Formula & Symmetry & System & Functional & Remark & Computed band gap [eV] & measured \\
\hline
chalcopyrite CdSnP2 & I-42d & - & B3LYP & - & 1.09 & band gap 1.2 eV \\
Mn3S12Sb4Sm2 & C2/m & at the r2SCAN geometry & B3LYP & 4f levels left out & 2.10 & optical gap 1.5 eV \\
platinum arsenide PtAs2 & Pa-3 & at the r2SCAN geometry & r2SCAN0 & - & 1.24 & band gap 0.5 eV (polycrystal, thermal gap, approximate, sintered sample, resistivity vs temperature) \\
Ba2O11Te2V2 & P2_1/m & at the r2SCAN geometry & PBE0 & - & 5.34 & - \\